First-principles data

Crystal & Space group & Case & Theory & Result \\
\hline
ScAu & Pm-3m & (110) facet, film 9.5 angstroms in thickness & r2SCAN & work function φ 3.73 eV \\
MgYPt2 & Fm-3m & neutral Pt vacancy, 32-atom cell & r2SCAN & average DOS within approximately ±0.4 eV of the Fermi level 0.425 states/eV per atom \\
PtCuZn3 & C2/c & Au-for-Cu substitution (Au(Cu)), 1 out of 6 & PBEsol & average DOS within approximately ±0.4 eV of the Fermi level 0.287 states/eV per atom \\
PtGaSi & P4/nmm & neutral Si vacancy (V(Si)), cell size N_atoms = 24 & r²SCAN+rVV10+SOC & average DOS within approximately ±0.4 eV of the Fermi level 0.355 states/eV per atom \\